Computed values

Within PBEsol, an ultrathin sheet of NbSSe (uniaxially strained in-plane by +1.5%, normal to a shortest lattice vector) is found to have an average DOS within approximately ±0.2 eV of the Fermi level of 0.897 states/eV per atom, a strain energy of 1.736 meV/atom and a 2D uniaxial stress σ (positive in tension) of 1.309 N/m.
Within PBE, cubic NbSrO₃ (-1.5% equibiaxial strain in (110)) is found to have an average DOS within approximately ±0.2 eV of the Fermi level of 0.242 states/eV per atom, a strain energy of 5.877 meV/atom and an average in-plane stress (tensile positive) of -4.598 GPa.
NiAl (Pmmn) (on the lattice of NiSi) was studied in PBE, where its average DOS within approximately ±0.2 eV of the Fermi level equals 0.534 states/eV per atom and its average electron speed at the Fermi level equals 5.118 10⁵ m/s.
Within PBE, ordered Ta₀.₇₅Nb₀.₂₅C (C2/m) is found to have an average DOS within approximately ±0.2 eV of the Fermi level of 0.340 states/eV per atom.
An ultrathin sheet of Nb₂VTaS₈ (isotropic in-plane strain of -2.4%) was studied in WC, where its average DOS within approximately ±0.2 eV of the Fermi level equals 0.571 states/eV per atom and its largest single-site spin moment (m_max) equals 0.671 μB.
famatinite Cu₃SbS₄ (I4̄2m) (+1% equibiaxial strain in (001)) was studied in r²SCAN, where its average DOS within approximately ±0.2 eV of the Fermi level equals 0.152 states/eV per atom, its strain energy equals 0.955 meV/atom and its average in-plane stress (tensile positive) equals 0.806 GPa.
Within TPSS, MnCoS2 (R-3m) (+2% uniaxial strain along [0001], other dimensions held) is found to have an average DOS within approximately ±0.2 eV of the Fermi level of 0.530 states/eV per atom, an average electron speed at the Fermi level of 4.287 10⁵ m/s, an electron spin polarization in an energy window around EF of 0.80 % and a largest single-site spin moment (m_max) of 3.996 μB.
Cu₂Pb (I4/mmm) was studied in PBE+D3, where its average DOS within approximately ±0.2 eV of the Fermi level equals 0.404 states/eV per atom and its average electron speed at the Fermi level equals 9.301 10⁵ m/s.
Within PBEsol, MoHfSe₅ (I4mm) (under 1 GPa) is found to have an average DOS within approximately ±0.2 eV of the Fermi level of 0.612 states/eV per atom.
Within LAK, GeSi₃C₃Sn (Cm) (+1% equibiaxial strain in (100)) is found to have an average DOS within approximately ±0.2 eV of the Fermi level of 0.040 states/eV per atom.
Within PBEsol, NbTaCN (P3m1) (-1.5% uniaxial strain parallel to [0001]) is found to have an average DOS within approximately ±0.2 eV of the Fermi level of 0.632 states/eV per atom, an average electron speed at the Fermi level of 3.722 10⁵ m/s, a strain energy of 2.241 meV/atom and a uniaxial stress (tension positive) of -2.696 GPa.
Within PBEsol, an ultrathin sheet of NbNiSe₄ is found to have an average DOS within approximately ±0.2 eV of the Fermi level of 0.386 states/eV per atom.